First-principles data

r2SCAN+rVV10 predicts that one triplet O2 molecule in a-SiO_x with x = 1.75 (simulation cell: Si$_{40}$O$_{70}$) (at one cell's lowest site, centred 2.97 Å from the nearest atom of the undisturbed glass, closest contact O to O 3.02 Å, at rest) (remark: the glass is a bond-switching model; the search can miss sites where the gas takes an electron or reacts) has a net AIM charge on the molecule of -0.01 e, a molecular spin population as a fraction of that of the isolated molecule of 0.99, a bond distance within the molecule of 1.225 angstrom, a displacement of the most displaced atom of the amorphous host of 0.03 angstrom and a glass strain energy of 0.00 eV. r2SCAN+rVV10 gives one H2 molecule in Ta$_{3}$N$_{5}$ glass (at one cell's lowest site, centred 2.44 Å from the nearest atom of the undisturbed glass, closest contact H to N 2.24 Å, at rest) (remark: a learned potential made the glass; for the intact gas, which may also react with the glass) a net AIM charge on the molecule of -0.02 e, a bond distance within the molecule of 0.763 angstrom, a displacement of the most displaced atom of the amorphous host of 0.07 angstrom and a glass strain energy of 0.03 eV. r2SCAN+rVV10 gives one N2 molecule in amorphous ZrSiO4 (at one cell's lowest site, centred 2.44 Å from the nearest atom of the undisturbed glass, closest contact N to O 2.52 Å, at rest) (remark: a learned potential made the glass; bonds of the glass change) a net AIM charge on the molecule of -0.04 e, a bond distance within the molecule of 1.113 angstrom, a displacement of the most displaced atom of the amorphous host of 0.49 angstrom and a glass strain energy of 0.26 eV. r2SCAN+rVV10 predicts that one H2O molecule in amorphous SnO2 (at one cell's bottleneck, in a ring of 5 Sn and 5 O atoms, centred 0.96 Å from the nearest atom of the undisturbed glass, closest contact H to O 1.33 Å, at the transition state) (remark: a learned potential made the glass; bonds of the glass change; for the intact gas, which may also react with the glass; the barrier is only a lower bound for its path) has a net AIM charge on the molecule of -0.05 e, a maximum intramolecular bond distance of 1.030 angstrom, a displacement of the most displaced atom of the amorphous host of 2.03 angstrom, a glass strain energy of 2.45 eV and a ΔE$_{strain}$ remaining in the host after gas removal of 0.17 eV. r2SCAN+rVV10 gives one N2 molecule in LaAlO$_{3}$ glass (at one cell's lowest site, centred 2.17 Å from the nearest atom of the undisturbed glass, closest contact N to O 2.69 Å, at rest) (remark: a learned potential made the glass; bonds of the glass change; counted from a lower form of the glass) a net AIM charge on the molecule of -0.13 e, a bond distance within the molecule of 1.116 angstrom, a displacement of the most displaced atom of the amorphous host of 1.31 angstrom and a glass strain energy of 0.28 eV. r2SCAN+rVV10 gives one NO molecule in a-SiBCN (8 at.% H, Si$_{28}$B$_{24}$N$_{54}$C$_{8}$H$_{10}$ supercell) (at one cell's bottleneck, in a ring of 5 Si, 2 B and 7 N atoms, centred 1.27 Å from the nearest atom of the undisturbed glass, closest contact N to H 2.08 Å, at the transition state) (remark: the glass is a bond-switching model; the search can miss sites where the gas takes an electron or reacts; for the intact gas, which may also react with the glass) a net AIM charge on the molecule of -0.25 e, a molecular spin population as a fraction of that of the isolated molecule of 0.97, a bond distance within the molecule of 1.189 angstrom, a displacement of the most displaced atom of the amorphous host of 0.88 angstrom and a glass strain energy of 0.45 eV. r2SCAN+rVV10 gives one N2 molecule in Hf$_{2}$Si$_{2}$O$_{5}$N$_{2}$ glass (at one cell's bottleneck, in a ring of 1 Hf, 5 Si, 4 N and 2 O atoms, centred 2.15 Å from the nearest atom of the undisturbed glass, closest contact N to O 2.32 Å, at the transition state) (remark: a learned potential made the glass; for the intact gas, which may also react with the glass) a net AIM charge on the molecule of -0.10 e, a bond distance within the molecule of 1.112 angstrom, a displacement of the most displaced atom of the amorphous host of 0.32 angstrom and a glass strain energy of 0.70 eV. r2SCAN+rVV10 predicts that one Cl2 molecule in amorphous SiO$_{2}$ (OH/Si = 1/6, modeled as Si$_{36}$O$_{75}$H$_{6}$) (at one cell's bottleneck, in a ring of 8 Si and 8 O atoms, centred 0.69 Å from the nearest atom of the undisturbed glass, closest contact Cl to H 2.17 Å, at the transition state) (remark: the glass is a bond-switching model; a lower path may be missing) has a net AIM charge on the molecule of 0.02 e, a bond distance within the molecule of 1.981 angstrom, a displacement of the most displaced atom of the amorphous host of 1.86 angstrom and a glass strain energy of 1.72 eV. r2SCAN+rVV10 predicts that one triplet O2 molecule in CaMgSi$_{2}$O$_{6}$ glass (at one cell's bottleneck, in a ring of 1 Ca, 5 Si and 6 O atoms, centred 1.24 Å from the nearest atom of the undisturbed glass, closest contact O to Ca 2.34 Å, at the transition state) (remark: a learned potential made the glass; bonds of the glass change; the search can miss sites where the gas takes an electron or reacts; a lower path may be missing) has a net AIM charge on the molecule of -0.15 e, a molecular spin population as a fraction of that of the isolated molecule of 0.93, a bond distance within the molecule of 1.240 angstrom, a displacement of the most displaced atom of the amorphous host of 1.28 angstrom and a glass strain energy of 1.20 eV. r2SCAN+rVV10 predicts that one H2 molecule in ZnSnO$_{3}$ glass (at one cell's lowest site, centred 2.32 Å from the nearest atom of the undisturbed glass, closest contact H to O 2.23 Å, at rest) (remark: a learned potential made the glass; for the intact gas, which may also react with the glass) has a net AIM charge on the molecule of 0.00 e, a bond distance within the molecule of 0.749 angstrom, a displacement of the most displaced atom of the amorphous host of 0.17 angstrom and a glass strain energy of 0.07 eV. r2SCAN+rVV10 gives one H2O molecule in MgAl$_{2}$O$_{4}$ glass (at one cell's lowest site, centred 2.02 Å from the nearest atom of the undisturbed glass, closest contact H to O 1.50 Å, at rest) (remark: a learned potential made the glass; bonds of the glass change; for the intact gas, which may also react with the glass) a net AIM charge on the molecule of -0.06 e, a maximum intramolecular bond distance of 1.031 angstrom, a displacement of the most displaced atom of the amorphous host of 0.43 angstrom and a glass strain energy of 0.60 eV. r2SCAN+rVV10 predicts that one CH4 molecule in As$_{2}$Se$_{3}$ glass (at one cell's bottleneck, centred 2.43 Å from the nearest atom of the undisturbed glass, closest contact H to Se 2.44 Å, at the transition state) (remark: a learned potential made the glass; a lower path may be missing) has a net AIM charge on the molecule of -0.03 e, a maximum intramolecular bond distance of 1.092 angstrom, a displacement of the most displaced atom of the amorphous host of 0.99 angstrom and a glass strain energy of 0.62 eV.